DFT results

| Formula | Method | Theoretical band gap [eV] | experimental value |
|---|---|---|---|
| 8H-SZn | HSE | 3.39 | band gap 3.83 eV (8H) |